Calculated properties

With PBEsol, we obtain for monoclinic CsKLaBiSe4 [P2/m] (remark: doubtful) a hole mass (harmonic mean over directions) of 0.732 m_e.